DFT results

gas-phase reaction TiCl3(OMe) → TiCl2(OMe) + Cl | PBE0-D3(BJ) | initial-state Ti-Cl bond length for the ligand that is lost 2.189 Å | sum of Wiberg-Mayer bond orders to the leaving ligand 0.99 | relaxed force constant of the bond that breaks 247 N/m | Σq_Bader over the atoms of the leaving ligand, reactant state -0.57 e | ΔE_elec for dissociation into unrelaxed fragments 426 kJ mol⁻¹